First-principles data

We ran binary-encounter-Bethe (BEB) theory on Hartree-Fock orbitals with an ωB97M-V threshold on gaseous POI2 (name: diiodooxophosphorus) (remark: not checked against measurements) and found that its total EI cross section (10 eV) is 0.114 Å², its total EI cross section (12 eV) is 0.897 Å², its total EI cross section (15 eV) is 3.12 Å², its total EI cross section (20 eV) is 6.44 Å², its total EI cross section (30 eV) is 10.5 Å² and its total EI cross section (50 eV) is 13.3 Å².
We ran RPBE//rev-vdW-DF2 on the AlH(CH$_3$)$_2$* + CuI* → AlH(CH$_3$)$_2$I* + Cu* step on the (001) surface of θ-CuAl$_2$ with Al termination (remark: the surface itself rearranges) and found that its E$_{act}$ vs. separately adsorbed reactants is 0.79 eV.
When the band of the O-H stretch of hydrogen-bonded OH bonded to Si (one mode per cell) at the reacting site before the step O-H* + O-HfCl3* → (O)2HfCl2* + HCl (earlier: HfCl4 binds at O-H and loses Cl as HCl) on a-SiO$_2$ with 4.1 surface OH sites per nm² (cell area 1.5 nm²) is calculated with rev-vdW-DF2 (remark: such values missed their lab check in r2SCAN+rVV10; one small patch, and a learned potential made the glass), the band position (harmonic approximation) is 3367 cm^-1.
When an N atom (bonded to 2 H and C, and to Hf of the surface; donating an H bond to O) of intact adsorbed aniline on bare monoclinic HfO2(001) (coverage 0.95 per nm²) is calculated with HSE06 ΔSCF on r2SCAN+rVV10 geometries (remark: not checked against measurements; the surface is metastable, as it has a lower form), the N 1s core-level shift with respect to N bound to 2 H and C in gaseous aniline is 0.55 eV.
When the reaction O-H* + Hf(NMe2)4 → O-Hf(NMe2)3* + HNMe2 (Hf(NMe2)4 = tetrakis(dimethylamido)hafnium) at a full inhibitor layer of bis(dimethylamino)dimethylsilane (bound by SiMe2(NMe2)2 + H* → SiC4H12N* + C2H7N; 1.8 per nm²) on a-Al$_2$O$_3$ slab with 7.2 surface OH per nm² (supercell area 1.11 nm², p$_{gas}$ = 10 Pa) is calculated with transition-state theory on HSE06-D3(BJ)//r2SCAN+rVV10 (remark: not checked against measurements; one patch of a glass that a learned potential made; the slab has a lower form; the top may be a constrained point on the way into the layer; with estimated vibrations), the lg(r$_{net}$ / s⁻¹) per site, competing pathways excluded, T = 150 °C is -4.4, the lg(r$_{net}$ / s⁻¹) per site, competing pathways excluded, T = 250 °C is -4.9 and the lg(r$_{net}$ / s⁻¹) per site, competing pathways excluded, T = 350 °C is -5.3.
We ran r2SCAN+rVV10 on H2O adsorbed on a full inhibitor layer of (dimethylamino)trimethylsilane (bound by SiMe3(NMe2) → SiC5H14N* + ½ H2; 1.8 per nm²) on clean platinum (111) surface (1.67 nm² supercell) and found that its μ$_{cell}$(after adsorption) − μ$_{cell}$(before adsorption), positive for the positive end outward is -0.18 e Å, its work function change upon adsorption is 0.20 eV, its ΔE$_{ZPE}$ of adsorption is 0.05 eV and its adsorption entropy ΔS$_{ads}$ at 250 °C and 1 bar, harmonic approximation is -123 J/(mol K).
When interstitial Pt in β-Ga2O3 (C2/m) (in the lowest form on its migration path) is calculated with HSE06 (remark: a rival form or path lies close; not checked against measurements), the algebraically smallest eigenvalue of P$_{ij}$, the elastic dipole tensor, in the +2 charge state with E$_F$ at the valence-band edge (positive if the crystal expands) is 10.3 eV, the median eigenvalue of P$_{ij}$ for q = +2 and E$_F$ = E$_v$ (positive = lattice expansion) is 22.4 eV and the largest principal value of the elastic dipole tensor in charge state +2 with the Fermi level at the VBM (positive for lattice expansion) is 31.7 eV.
We ran HSE06 on r2SCAN geometries on an O atom (bonded to 1 In, 1 Ga and 1 Zn; 3.94 Å from the defect) at an O vacancy holding one H (charge +1; as H on metal; the missing O was bonded to 2 In, 1 Ga and 1 Zn; nearest metals In at 2.1 Å, Zn at 2.2 Å, In at 2.2 Å, Ga at 2.5 Å and Zn at 3.0 Å) in amorphous multicomponent oxide with In, Ga and Zn cations in a mole ratio of 2:1:1 (remark: such values missed their lab check; a learned potential made the glass) and found that its nuclear quadrupole coupling constant C_Q of ¹⁷O is 3.46 MHz.
When the reaction Si-O + H2O → Si-OH + H-O of one molecule with one Si-O bond in amorphous silicon oxycarbide with 9% C and no H (modelled as Si42C10O64) (at one 1.67 Å bond picked for a low transition state, with the attacked Si bonded to 4 O, and the leaving O to 2 Si at an angle of 133° to the bond) is calculated with transition-state theory on r2SCAN+rVV10 (remark: not checked against measurements; the glass is a bond-switching model; other bonds change too; may be several orders of magnitude too high; includes the molecule's move from another atom, where it may react more easily; no tunnelling or back reaction), the log10 of the rate constant in s⁻¹ from the pre-reaction complex at 25 °C is 2.7.
When the removal of one surface atom as NiBr2(g) on Br-adsorbed NiSi(010) (3.5 atoms/nm² on the bare surface, Pnma setting with b shortest) (1.13 nm² surface cell) is calculated with rev-vdW-DF2//r2SCAN+rVV10 (remark: not checked against measurements; a rebuilt layer, which a real surface needn't reach; an upper bound; the starting surface has a lower form), the E$_{removal}$ (easiest site found, any ligands from the surface) is 4.68 eV.
We ran CCSD(T)//ωB97X-D3(BJ) on the gas-phase dissociative electron attachment e⁻ + VOCl2 → VCl2 + O⁻ (remark: not checked against measurements; some of this molecule's thresholds have a large triples correction) and found that its 0 K thermochemical threshold energy is 4.68 eV.
When a surface Al atom (bonded to 6 Ru and 3 Al, and to C and W of the adsorbate; 0.1 Å below the adsorbate-free surface's top heavy atom) beside intact adsorbed W(CO)6 on bare, unpassivated (110) RuAl (adsorption density 1.00 nm⁻²) is calculated with r2SCAN+rVV10 (remark: at best metastable, as a reacted form is lower), the min. Al-Ru bond distance is 2.48 Å, the Al-Ru bond length (max) is 2.65 Å, the Al-Al bond length (min) is 2.88 Å, the max. Al-Al bond distance is 2.94 Å, the d(Al–C_ads) is 2.36 Å and the d(Al–W_ads) is 2.82 Å.
We ran harmonic transition-state theory on optB88-vdW//rev-vdW-DF2 on the reaction MoCp(NO)* → Mo(Cp)* + NO* on Mo(110) (remark: the same calculation in rev-vdW-DF2 missed its lab check on barriers; only an estimate, as no saddle converged) and found that its log10 of the forward rate coefficient in s⁻¹ at 200 °C is 3.4, its log10 of the forward rate coefficient in s⁻¹ at 300 °C is 5.1, its log10 of the forward rate coefficient in s⁻¹ at 400 °C is 6.4 and its common logarithm of the rate constant of the back reaction in s⁻¹ per site, at 300 °C and unit coverages is 6.9.
We ran transition-state theory on ωB97M-V//r2SCAN+rVV10 on the reaction O-GaMe2* + H2O → O-GaMe(OH)* + CH4 (co-reactant's ligand exchange; following O-H* + GaMe3 → O-GaMe2* + CH4; the grafted Ga is bonded to two O of the surface) on amorphous InGaZnO4 with 6.9 OH per nm² (1.16 nm² cell) (remark: r2SCAN+rVV10 missed its lab check on barriers; a lower path may exist; one patch of a glass that a learned potential made; other bonds change too; the barrier may be largely the molecule's release from another site) and found that its log10(rate/s⁻¹) per free site from the gas at 1 Torr, 200 °C is -5.2, its log10(rate/s⁻¹) per free site from the gas at 1 Torr, 300 °C is -4.0, its log10(rate/s⁻¹) per free site from the gas at 1 Torr, 400 °C is -3.2, its log10 k$_{ads}$→TS (k in s⁻¹) at 100 °C is -7.8, its log10 k$_{ads}$→TS (k in s⁻¹) at 200 °C is -3.5 and its log10 k$_{ads}$→TS (k in s⁻¹) at 300 °C is -0.7.
When an ordered monolayer of the thiol C8H18S (R-SH → RS* + ½ H2, R = octyl) on bare Rh(111) substrate (grafting density 5.36 molecules/nm², 1 per simulation cell) is calculated with rev-vdW-DF2 (remark: not checked against measurements), the energy of reaction per attached molecule starting from the unfunctionalised substrate and the gas (negative if downhill) is -2.42 eV, the reaction energy per unit area relative to the uncoated surface and gas-phase molecules (negative = favorable) is -13.0 eV/nm² and the work function of the unfunctionalized surface is 5.46 eV.
When an adlayer of CH3C on W(110) (1.14 nm² cell) is calculated with optB88-vdW//rev-vdW-DF2, the integral formation energy per adsorbate at 0.9 nm⁻², CH$_4$(g)/H$_2$(g) references is 0.48 eV, the integral formation energy per adsorbate at 3.5 nm⁻², CH$_4$(g)/H$_2$(g) references is 0.40 eV, the integral formation energy per adsorbate at 5.3 nm⁻², CH$_4$(g)/H$_2$(g) references is 0.63 eV, the integral formation energy per adsorbate at 7.0 nm⁻², CH$_4$(g)/H$_2$(g) references is 0.70 eV, the integral formation energy per adsorbate at 8.8 nm⁻², CH$_4$(g)/H$_2$(g) references is 0.91 eV and the integral formation energy per adsorbate at 9.7 nm⁻², CH$_4$(g)/H$_2$(g) references is 1.09 eV.